Calculated properties

r²SCAN gives Ni3TeO6-type Mn$_{2}$FeWO$_{6}$ a magnetic moment of 0.40 μB/atom.